the reaction W(C6H6)2(g) + 6 (CH3)2NNH2(g) → W(s) + 6 CH3NCH2(g) + 6 HCN(g) + 6 CH4(g) by optB88-vdW//rev-vdW-DF2 (remark: this method missed its lab check, putting depositions too far uphill) -> electronic energy of reaction 1.45 eV, ΔG_rxn (200 °C, each gas at 1 bar) -8.52 eV, ΔG_rxn (300 °C, each gas at 1 bar) -10.33 eV, ΔG_rxn (400 °C, each gas at 1 bar) -12.13 eV